Computed values

1. [Sb(OH)6]- in aqueous media, singlet with an octahedral ligand arrangement: B3LYP-D4/C-PCM with no outer waters shortest bond length from Sb to hydroxide 2.013 Å, longest bond length from Sb to hydroxide 2.027 Å